Relaxed structures from a DFT study of O on C's site at the Si core of the Frank partial of vacancy type in SiC (P63mc)

They can include metastable forms and reference structures, such as a clean host or a free molecule. Learned potentials proposed many of the starting structures, and made any amorphous part.

The defect in the perfect supercell (C383OSi384), relaxed in r2SCAN:
768
Lattice="15.992 -20.1532 0 15.992 20.1532 0 0 0 12.3107" pbc="T T T"
C 15.994 -18.254 0.027
C 17.765 -15.745 0.004
Si 15.985 -15.114 0.006
C 10.658 -13.226 0.004
C 15.991 -13.225 0.003
C 21.319 -13.234 0.002
Si 14.212 -12.594 0.004
Si 19.543 -12.598 0.002
C 8.883 -10.702 0
C 14.214 -10.7 0.002
C 19.545 -10.703 0.001
Si 10.66 -10.078 0.001
Si 15.991 -10.077 0.002
Si 21.321 -10.079 0.001
C 10.662 -8.189 -0.001
C 15.992 -8.189 0.001
C 21.322 -8.19 0.001
Si 12.439 -7.558 0
Si 17.769 -7.558 0.001
Si 23.099 -7.559 0
C 12.441 -5.663 -0.001
C 17.769 -5.663 0.001
C 23.099 -5.664 0.001
Si 15.993 -5.039 0
Si 21.322 -5.04 0.001
Si 26.652 -5.038 0
C 15.992 -3.151 0
C 21.321 -3.151 0.002
C 26.65 -3.151 0.002
Si 19.544 -2.52 0.001
Si 24.873 -2.519 0.002
C 19.542 -0.625 0.001
C 24.867 -0.624 0.003
C 30.196 -0.642 0.034
Si 15.991 -0.001 -0.001
Si 21.318 -0.001 0.002
Si 26.642 0.001 0.006
C 15.99 1.888 -0.001
C 21.318 1.888 0.003
C 26.647 1.89 0.007
Si 17.766 2.519 0.001
Si 23.095 2.519 0.005
Si 28.425 2.52 0.012
C 17.766 4.414 0
C 23.095 4.414 0.004
C 28.424 4.416 0.007
Si 5.325 5.029 -0.001
Si 15.989 5.038 -0.001
Si 21.319 5.037 0.002
Si 26.648 5.038 0.006
C 21.32 6.925 0
Si 8.882 7.556 -0.001
Si 19.544 7.556 -0.001
Si 24.874 7.557 0.002
C 8.883 9.451 0
Si 10.66 10.076 -0.001
C 10.66 11.964 -0.001
Si 14.211 17.626 0.01
Si 31.955 0.017 0.164
O 1.348 -0.991 1.116
C 15.09 -15.719 1.543
Si 13.317 -15.107 1.546
Si 18.649 -15.118 1.54
C 13.32 -13.22 1.543
C 18.654 -13.229 1.54
Si 11.545 -12.593 1.542
Si 16.877 -12.596 1.543
C 11.547 -10.699 1.54
C 16.879 -10.701 1.541
C 22.209 -10.704 1.539
Si 13.325 -10.077 1.541
Si 18.656 -10.079 1.54
C 7.998 -8.192 1.537
C 13.327 -8.188 1.539
C 18.657 -8.19 1.54
C 23.987 -8.19 1.539
Si 9.775 -7.559 1.538
Si 15.104 -7.558 1.54
Si 20.434 -7.559 1.54
Si 25.764 -7.557 1.539
C 9.778 -5.665 1.536
C 15.104 -5.663 1.539
C 20.434 -5.664 1.54
C 25.764 -5.663 1.54
Si 8.003 -5.044 1.534
Si 13.328 -5.04 1.538
Si 18.657 -5.04 1.54
Si 23.987 -5.039 1.54
C 2.725 -3.211 1.526
C 8.005 -3.155 1.533
C 13.329 -3.151 1.537
C 18.656 -3.151 1.54
C 23.985 -3.15 1.542
C 29.313 -3.152 1.542
Si 6.232 -2.527 1.528
Si 11.553 -2.52 1.536
Si 16.88 -2.519 1.539
Si 22.209 -2.519 1.541
Si 27.534 -2.516 1.542
C 6.233 -0.631 1.527
C 11.551 -0.625 1.535
C 16.878 -0.625 1.538
C 22.205 -0.625 1.541
C 27.514 -0.622 1.545
Si 2.791 -0.058 1.475
Si 8.006 -0.004 1.533
Si 13.327 -0.001 1.537
Si 18.655 -0.001 1.54
Si 23.981 -0.001 1.543
C 2.629 1.821 1.531
C 7.997 1.885 1.534
C 13.325 1.888 1.537
C 18.654 1.888 1.54
C 23.982 1.888 1.544
Si 4.431 2.494 1.533
Si 9.773 2.519 1.536
Si 15.102 2.519 1.538
Si 20.431 2.519 1.541
Si 25.759 2.52 1.546
C 4.429 4.394 1.537
C 9.771 4.413 1.537
C 15.101 4.414 1.538
C 20.431 4.414 1.541
C 25.76 4.415 1.545
Si 7.993 5.036 1.537
Si 13.325 5.038 1.538
Si 18.654 5.037 1.539
Si 23.984 5.037 1.543
C 7.994 6.924 1.538
C 13.324 6.927 1.538
C 18.655 6.926 1.538
C 23.985 6.926 1.541
Si 6.216 7.553 1.539
Si 11.548 7.557 1.538
Si 16.878 7.557 1.537
Si 22.209 7.555 1.539
C 22.21 9.45 1.538
C 11.548 9.452 1.538
C 16.879 9.452 1.536
Si 7.994 10.075 1.539
Si 13.325 10.076 1.537
Si 18.657 10.073 1.536
Si 23.988 10.073 1.538
C 13.326 11.966 1.537
C 18.66 11.962 1.535
Si 15.103 12.595 1.535
Si 20.444 12.58 1.534
C 15.103 14.491 1.531
C 20.457 14.467 1.531
Si 13.323 15.115 1.539
Si 18.686 15.071 1.531
Si 16.964 17.514 1.476
Si 15.094 -17.609 1.558
Si 29.287 -0.001 1.558
C 29.312 1.892 1.551
Si 31.826 0.122 3.008
C 16.012 17.05 3.029
C 15.947 -18.167 3.127
Si 17.739 -17.64 3.082
C 17.763 -15.743 3.075
Si 15.98 -15.114 3.088
C 10.656 -13.224 3.082
C 15.988 -13.224 3.083
C 21.318 -13.234 3.075
Si 14.211 -12.592 3.083
Si 19.542 -12.598 3.079
C 8.883 -10.701 3.078
C 14.213 -10.698 3.08
C 19.544 -10.703 3.079
Si 10.659 -10.076 3.079
Si 15.991 -10.077 3.08
Si 21.321 -10.079 3.078
C 10.662 -8.188 3.077
C 15.992 -8.188 3.079
C 21.322 -8.19 3.078
Si 7.111 -7.562 3.076
Si 12.439 -7.558 3.078
Si 17.769 -7.558 3.079
Si 23.099 -7.558 3.078
C 7.115 -5.668 3.074
C 12.44 -5.663 3.077
C 17.769 -5.663 3.078
C 23.099 -5.663 3.079
Si 5.341 -5.05 3.072
Si 10.665 -5.04 3.076
Si 15.993 -5.039 3.078
Si 21.322 -5.039 3.079
Si 26.651 -5.037 3.079
C 5.346 -3.161 3.069
C 10.665 -3.152 3.075
C 15.992 -3.151 3.077
C 21.321 -3.151 3.08
C 26.65 -3.148 3.082
Si 3.571 -2.549 3.074
Si 8.89 -2.522 3.073
Si 14.216 -2.519 3.076
Si 19.544 -2.52 3.079
Si 24.872 -2.518 3.082
C 3.55 -0.652 3.054
C 8.888 -0.627 3.073
C 14.215 -0.625 3.076
C 19.542 -0.625 3.079
C 24.863 -0.624 3.084
C 30.103 -0.617 3.12
Si 5.338 -0.01 3.065
Si 10.664 -0.002 3.074
Si 15.991 -0.001 3.077
Si 21.318 -0.001 3.08
Si 26.637 0.002 3.089
C 5.323 1.877 3.071
C 10.66 1.887 3.075
C 15.99 1.888 3.077
C 21.318 1.888 3.081
C 26.644 1.891 3.087
Si 7.104 2.515 3.072
Si 12.437 2.519 3.076
Si 17.766 2.519 3.079
Si 23.095 2.519 3.083
Si 28.421 2.525 3.091
C 7.102 4.409 3.074
C 12.436 4.414 3.076
C 17.766 4.414 3.078
C 23.096 4.414 3.082
C 28.424 4.421 3.087
Si 5.323 5.029 3.075
Si 10.659 5.037 3.076
Si 15.99 5.038 3.077
Si 21.319 5.037 3.08
Si 26.648 5.04 3.084
C 10.659 6.926 3.076
C 15.99 6.927 3.076
C 21.32 6.926 3.079
Si 8.882 7.556 3.077
Si 14.213 7.558 3.076
Si 19.544 7.556 3.077
Si 24.873 7.557 3.08
C 8.883 9.451 3.077
C 14.214 9.453 3.076
C 19.545 9.451 3.076
Si 10.66 10.076 3.077
Si 15.991 10.076 3.075
Si 21.323 10.071 3.078
C 10.661 11.965 3.077
C 15.992 11.965 3.073
C 21.326 11.958 3.077
Si 12.437 12.598 3.076
Si 17.769 12.592 3.074
C 12.437 14.491 3.077
C 17.772 14.488 3.069
Si 15.998 15.127 3.058
Si 14.204 17.658 3.072
C 0.854 -0.595 4.546
Si 15.078 -17.596 4.65
C 15.085 -15.707 4.64
Si 13.314 -15.101 4.629
Si 18.651 -15.118 4.615
C 13.318 -13.216 4.622
C 18.654 -13.229 4.617
Si 11.543 -12.59 4.62
Si 16.877 -12.594 4.621
C 11.546 -10.697 4.618
C 16.879 -10.7 4.619
C 22.209 -10.704 4.616
Si 7.995 -10.079 4.617
Si 13.325 -10.076 4.619
Si 18.656 -10.078 4.618
C 7.997 -8.19 4.616
C 13.327 -8.187 4.617
C 18.657 -8.189 4.617
C 23.987 -8.19 4.617
Si 9.774 -7.558 4.616
Si 15.104 -7.557 4.617
Si 20.434 -7.559 4.617
Si 25.764 -7.557 4.616
C 9.776 -5.664 4.615
C 15.104 -5.663 4.617
C 20.434 -5.664 4.618
C 25.764 -5.662 4.618
Si 8 -5.042 4.614
Si 13.328 -5.039 4.616
Si 18.657 -5.04 4.617
Si 23.987 -5.039 4.618
C 8.001 -3.153 4.612
C 13.328 -3.151 4.615
C 18.657 -3.151 4.617
C 23.985 -3.15 4.62
C 2.662 -3.148 4.605
C 29.321 -3.146 4.613
Si 6.225 -2.525 4.611
Si 11.552 -2.52 4.614
Si 16.88 -2.519 4.616
Si 22.208 -2.519 4.619
Si 27.537 -2.512 4.621
C 6.216 -0.63 4.606
C 11.551 -0.625 4.613
C 16.879 -0.625 4.616
C 22.204 -0.625 4.62
C 27.506 -0.619 4.639
Si 2.636 0.001 4.585
Si 7.996 -0.003 4.609
Si 13.327 -0.001 4.614
Si 18.655 -0.001 4.617
Si 23.979 0 4.624
Si 29.277 0.01 4.647
C 2.655 1.886 4.607
C 7.992 1.885 4.611
C 13.325 1.888 4.615
C 18.654 1.888 4.618
C 23.981 1.889 4.623
C 29.299 1.902 4.637
Si 4.432 2.514 4.611
Si 9.77 2.518 4.613
Si 15.102 2.519 4.616
Si 20.431 2.519 4.619
Si 25.758 2.521 4.626
C 4.436 4.409 4.615
C 9.769 4.412 4.614
C 15.101 4.414 4.616
C 20.431 4.414 4.619
C 25.759 4.416 4.623
Si 7.992 5.035 4.614
Si 13.324 5.038 4.615
Si 18.654 5.037 4.617
Si 23.984 5.038 4.621
C 7.993 6.924 4.615
C 13.325 6.927 4.615
C 18.654 6.926 4.616
C 23.984 6.926 4.619
Si 6.215 7.553 4.615
Si 11.548 7.558 4.615
Si 16.878 7.558 4.615
Si 22.209 7.556 4.618
C 22.21 9.45 4.617
C 11.549 9.454 4.615
C 16.879 9.453 4.614
Si 7.994 10.075 4.616
Si 13.326 10.079 4.615
Si 18.657 10.075 4.614
C 13.328 11.97 4.614
C 18.657 11.964 4.613
Si 15.105 12.604 4.609
Si 20.435 12.593 4.613
C 15.109 14.507 4.602
C 20.435 14.489 4.609
Si 13.326 15.122 4.613
Si 18.657 15.115 4.61
Si 16.878 17.668 4.587
Si 5.331 -5.04 6.149
C 5.329 -3.151 6.146
Si 3.55 -2.517 6.144
C 3.537 -0.623 6.13
C 8.884 -0.626 6.148
Si 5.32 -0.003 6.141
Si 31.971 0.011 6.128
C 5.324 1.885 6.148
C 15.991 11.97 6.149
C 17.769 14.493 6.148
Si 15.995 15.128 6.144
C 15.995 17.019 6.134
C 15.981 -18.254 6.166
Si 17.758 -17.633 6.153
C 17.762 -15.737 6.155
Si 15.984 -15.104 6.167
C 10.656 -13.224 6.16
C 15.99 -13.218 6.164
C 21.319 -13.23 6.154
Si 14.211 -12.592 6.161
Si 19.542 -12.598 6.156
C 8.883 -10.701 6.156
C 14.213 -10.698 6.158
C 19.544 -10.703 6.156
Si 10.66 -10.076 6.157
Si 15.991 -10.076 6.158
Si 21.321 -10.079 6.155
C 10.662 -8.188 6.155
C 15.992 -8.188 6.156
C 21.322 -8.19 6.156
Si 7.108 -7.559 6.153
Si 12.439 -7.557 6.156
Si 17.769 -7.558 6.156
Si 23.099 -7.558 6.156
C 7.108 -5.663 6.151
C 12.44 -5.663 6.155
C 17.769 -5.663 6.156
C 23.099 -5.664 6.157
Si 10.664 -5.04 6.154
Si 15.993 -5.039 6.155
Si 21.322 -5.04 6.157
Si 26.653 -5.037 6.156
C 10.664 -3.151 6.152
C 15.993 -3.151 6.155
C 21.321 -3.151 6.158
C 26.652 -3.15 6.16
Si 8.887 -2.521 6.15
Si 14.217 -2.519 6.154
Si 19.544 -2.52 6.157
Si 24.873 -2.518 6.16
C 14.216 -0.625 6.153
C 19.542 -0.625 6.157
C 24.861 -0.624 6.167
C 30.195 -0.617 6.164
Si 10.662 -0.001 6.15
Si 15.991 -0.001 6.154
Si 21.318 -0.001 6.159
Si 26.634 0.002 6.172
C 10.659 1.887 6.152
C 15.99 1.888 6.155
C 21.318 1.888 6.159
C 26.641 1.892 6.169
Si 7.103 2.516 6.15
Si 12.436 2.519 6.153
Si 17.766 2.519 6.156
Si 23.095 2.519 6.161
Si 28.416 2.526 6.171
C 7.104 4.411 6.153
C 12.435 4.414 6.154
C 17.766 4.414 6.156
C 23.095 4.414 6.16
C 28.42 4.421 6.168
Si 5.326 5.035 6.153
Si 10.659 5.037 6.153
Si 15.989 5.038 6.155
Si 21.319 5.037 6.158
Si 26.646 5.041 6.164
C 10.659 6.926 6.154
C 15.99 6.927 6.154
C 21.319 6.926 6.156
Si 8.882 7.556 6.154
Si 14.213 7.559 6.154
Si 19.543 7.557 6.155
Si 24.873 7.558 6.158
C 8.883 9.451 6.154
C 14.214 9.454 6.153
C 19.544 9.452 6.153
Si 10.66 10.077 6.154
Si 15.99 10.079 6.152
Si 21.322 10.075 6.154
C 10.661 11.966 6.154
C 21.323 11.964 6.152
Si 12.438 12.599 6.153
Si 17.768 12.598 6.151
C 12.44 14.494 6.153
Si 14.213 17.643 6.153
Si 15.098 -17.632 7.708
C 15.098 -15.736 7.705
Si 13.321 -15.113 7.704
Si 18.652 -15.117 7.694
C 13.324 -13.224 7.7
C 18.655 -13.228 7.696
Si 11.547 -12.595 7.698
Si 16.878 -12.593 7.7
C 11.549 -10.7 7.695
C 16.88 -10.699 7.698
C 22.21 -10.703 7.694
Si 7.995 -10.078 7.694
Si 13.326 -10.076 7.697
Si 18.656 -10.078 7.696
C 7.996 -8.189 7.692
C 13.327 -8.188 7.695
C 18.657 -8.189 7.695
C 23.987 -8.19 7.694
Si 9.774 -7.558 7.693
Si 15.104 -7.557 7.695
Si 20.434 -7.559 7.695
Si 25.764 -7.557 7.694
C 9.774 -5.663 7.692
C 15.105 -5.663 7.694
C 20.434 -5.664 7.695
C 25.765 -5.663 7.695
Si 7.998 -5.04 7.69
Si 13.329 -5.039 7.693
Si 18.657 -5.04 7.695
Si 23.987 -5.039 7.696
C 7.997 -3.151 7.688
C 13.329 -3.151 7.692
C 18.656 -3.151 7.695
C 23.986 -3.151 7.698
C 2.664 -3.148 7.684
C 29.32 -3.146 7.695
Si 6.219 -2.52 7.684
Si 11.553 -2.52 7.69
Si 16.88 -2.519 7.694
Si 22.209 -2.52 7.697
Si 27.541 -2.516 7.698
C 0.879 -0.616 7.688
C 6.214 -0.626 7.679
C 11.553 -0.625 7.688
C 16.878 -0.625 7.694
C 22.204 -0.625 7.7
C 27.537 -0.622 7.704
Si 2.656 0 7.68
Si 7.994 -0.002 7.685
Si 13.328 -0.001 7.691
Si 18.654 -0.001 7.695
Si 23.979 0 7.703
Si 29.316 0.003 7.708
C 2.661 1.889 7.69
C 7.993 1.886 7.689
C 13.325 1.888 7.692
C 18.654 1.888 7.695
C 23.981 1.889 7.702
C 29.312 1.892 7.707
Si 4.437 2.517 7.689
Si 9.771 2.518 7.69
Si 15.102 2.52 7.693
Si 20.43 2.519 7.697
Si 25.757 2.521 7.705
C 4.438 4.412 7.692
C 9.77 4.413 7.692
C 15.101 4.414 7.693
C 20.43 4.414 7.696
C 25.758 4.416 7.702
Si 7.993 5.036 7.691
Si 13.324 5.038 7.692
Si 18.654 5.038 7.695
Si 23.983 5.038 7.699
C 7.993 6.925 7.693
C 13.325 6.927 7.692
C 18.654 6.927 7.693
C 23.984 6.927 7.697
Si 6.216 7.555 7.693
Si 11.548 7.558 7.692
Si 16.878 7.558 7.692
Si 22.208 7.557 7.695
C 11.549 9.453 7.693
C 16.879 9.454 7.691
C 22.21 9.452 7.693
Si 7.994 10.075 7.694
Si 13.326 10.078 7.692
Si 18.656 10.076 7.691
C 13.327 11.968 7.692
C 18.657 11.966 7.689
Si 15.104 12.602 7.689
Si 20.434 12.595 7.69
C 15.106 14.499 7.685
C 20.435 14.49 7.688
Si 13.327 15.12 7.692
Si 18.658 15.117 7.687
Si 16.879 17.645 7.682
C 15.989 -18.263 9.245
Si 17.765 -17.636 9.233
C 17.766 -15.741 9.235
Si 15.987 -15.117 9.241
C 10.659 -13.226 9.237
C 15.99 -13.226 9.238
C 21.32 -13.229 9.233
Si 14.213 -12.595 9.238
Si 19.543 -12.598 9.235
C 8.884 -10.702 9.232
C 14.214 -10.7 9.235
C 19.545 -10.703 9.235
Si 10.661 -10.078 9.234
Si 15.991 -10.076 9.236
Si 21.321 -10.08 9.234
C 10.662 -8.189 9.232
C 15.992 -8.188 9.234
C 21.322 -8.191 9.234
Si 7.109 -7.559 9.23
Si 12.439 -7.558 9.233
Si 17.769 -7.558 9.234
Si 23.099 -7.559 9.233
C 7.11 -5.664 9.229
C 12.441 -5.663 9.232
C 17.769 -5.663 9.234
C 23.099 -5.664 9.234
Si 5.333 -5.041 9.227
Si 10.665 -5.04 9.23
Si 15.993 -5.039 9.233
Si 21.322 -5.04 9.234
Si 26.653 -5.038 9.234
C 5.333 -3.151 9.224
C 10.666 -3.151 9.228
C 15.992 -3.151 9.233
C 21.32 -3.152 9.235
C 26.653 -3.149 9.237
Si 3.555 -2.518 9.222
Si 8.891 -2.521 9.224
Si 14.216 -2.519 9.231
Si 19.544 -2.52 9.234
Si 24.875 -2.519 9.237
C 3.55 -0.625 9.219
C 8.893 -0.626 9.219
C 14.215 -0.624 9.23
C 19.541 -0.625 9.235
C 24.873 -0.624 9.24
C 30.206 -0.622 9.247
Si 5.331 -0.003 9.221
Si 10.666 -0.001 9.225
Si 15.991 -0.001 9.232
Si 21.317 -0.001 9.236
Si 26.651 0 9.244
C 5.329 1.885 9.227
C 10.661 1.888 9.229
C 15.989 1.888 9.232
C 21.317 1.888 9.236
C 26.649 1.889 9.243
Si 7.106 2.517 9.228
Si 12.437 2.519 9.23
Si 17.766 2.519 9.234
Si 23.094 2.52 9.239
Si 28.428 2.518 9.247
C 7.105 4.412 9.231
C 12.436 4.414 9.231
C 17.766 4.414 9.233
C 23.094 4.414 9.238
C 28.426 4.414 9.243
Si 5.327 5.035 9.231
Si 10.659 5.038 9.23
Si 15.989 5.038 9.232
Si 21.319 5.037 9.235
Si 26.649 5.038 9.24
C 10.659 6.926 9.231
C 15.989 6.927 9.231
C 21.319 6.926 9.233
Si 8.882 7.557 9.232
Si 14.213 7.558 9.231
Si 19.543 7.557 9.232
Si 24.874 7.557 9.235
C 8.883 9.451 9.232
C 14.214 9.453 9.231
C 19.544 9.451 9.23
Si 10.66 10.076 9.232
Si 15.991 10.077 9.229
Si 21.322 10.074 9.231
C 10.661 11.965 9.232
C 15.992 11.966 9.227
C 21.323 11.963 9.229
Si 12.438 12.597 9.231
Si 17.769 12.596 9.228
C 12.439 14.492 9.231
C 17.77 14.492 9.227
Si 15.995 15.121 9.226
C 15.997 17.011 9.227
Si 14.217 17.638 9.235
Si 0 0.003 9.258
C 6.247 -0.63 10.744
Si 15.105 -17.642 10.787
C 15.099 -15.742 10.781
Si 13.323 -15.116 10.78
Si 18.654 -15.119 10.774
C 13.324 -13.226 10.777
C 18.655 -13.23 10.774
Si 11.548 -12.596 10.775
Si 16.878 -12.596 10.776
C 11.549 -10.701 10.773
C 16.88 -10.701 10.774
C 22.209 -10.704 10.773
Si 7.996 -10.08 10.77
Si 13.326 -10.077 10.774
Si 18.656 -10.078 10.773
C 7.998 -8.191 10.768
C 13.327 -8.188 10.772
C 18.657 -8.19 10.773
C 23.987 -8.19 10.772
Si 9.775 -7.559 10.77
Si 15.104 -7.558 10.773
Si 20.434 -7.559 10.773
Si 25.764 -7.558 10.771
C 9.778 -5.665 10.768
C 15.105 -5.663 10.772
C 20.434 -5.664 10.773
C 25.764 -5.663 10.772
Si 8.003 -5.043 10.766
Si 13.328 -5.039 10.771
Si 18.657 -5.04 10.773
Si 23.987 -5.039 10.773
C 2.669 -3.15 10.765
C 8.007 -3.155 10.763
C 13.329 -3.151 10.77
C 18.656 -3.151 10.773
C 23.986 -3.151 10.774
C 29.322 -3.151 10.775
Si 6.235 -2.525 10.757
Si 11.553 -2.52 10.768
Si 16.88 -2.519 10.772
Si 22.209 -2.52 10.774
Si 27.542 -2.518 10.777
C 0.87 -0.603 10.825
C 11.551 -0.625 10.766
C 16.878 -0.625 10.771
C 22.205 -0.625 10.774
C 27.542 -0.623 10.783
Si 2.662 -0.005 10.764
Si 8.012 -0.002 10.757
Si 13.327 -0.001 10.769
Si 18.654 -0.001 10.773
Si 23.981 0 10.776
Si 29.326 -0.004 10.79
C 2.666 1.885 10.771
C 7.998 1.887 10.766
C 13.325 1.888 10.77
C 18.654 1.888 10.773
C 23.982 1.888 10.777
C 29.319 1.885 10.788
Si 4.441 2.515 10.766
Si 9.774 2.519 10.768
Si 15.102 2.519 10.771
Si 20.43 2.519 10.774
Si 25.76 2.52 10.78
C 4.439 4.41 10.77
C 9.771 4.414 10.77
C 15.101 4.414 10.771
C 20.43 4.414 10.774
C 25.759 4.415 10.778
Si 7.994 5.037 10.769
Si 13.325 5.038 10.77
Si 18.654 5.037 10.772
Si 23.984 5.037 10.776
C 7.994 6.925 10.771
C 13.325 6.927 10.77
C 18.654 6.926 10.771
C 23.985 6.926 10.774
Si 6.216 7.553 10.773
Si 11.547 7.557 10.77
Si 16.878 7.557 10.77
Si 22.209 7.555 10.772
C 22.211 9.449 10.769
C 11.548 9.452 10.771
C 16.879 9.452 10.769
Si 7.994 10.074 10.772
Si 13.325 10.076 10.77
Si 18.657 10.073 10.768
C 13.326 11.965 10.769
C 18.658 11.961 10.766
Si 15.103 12.594 10.765
Si 20.436 12.591 10.767
C 15.104 14.488 10.762
C 20.438 14.487 10.766
Si 13.326 15.114 10.77
Si 18.66 15.112 10.765
Si 16.884 17.654 10.768
Si 17.76 -17.64 12.306
Si 7.112 -7.564 12.307
C 7.118 -5.67 12.305
Si 5.345 -5.052 12.302
Si 10.665 -5.041 12.308
C 5.356 -3.165 12.297
C 10.666 -3.152 12.306
Si 3.591 -2.538 12.287
Si 8.892 -2.522 12.303
Si 14.216 -2.519 12.309
C 3.639 -0.638 12.259
C 8.89 -0.627 12.302
C 14.214 -0.625 12.309
Si 5.382 -0.002 12.278
Si 10.665 -0.001 12.306
C 5.335 1.884 12.304
C 10.661 1.888 12.307
Si 7.11 2.52 12.307
Si 12.438 2.519 12.309
C 7.105 4.413 12.309
C 12.436 4.414 12.309
Si 10.659 5.037 12.309
C 10.659 6.926 12.309
C 15.989 6.927 12.309
Si 14.213 7.557 12.309
C 14.213 9.452 12.309
C 19.545 9.45 12.308
Si 15.99 10.075 12.308
Si 21.323 10.071 12.307
C 15.991 11.964 12.306
C 21.327 11.957 12.304
Si 12.437 12.596 12.309
Si 17.771 12.588 12.304
C 12.438 14.491 12.309
C 17.774 14.48 12.304
Si 15.992 15.097 12.299
C 15.996 16.989 12.299
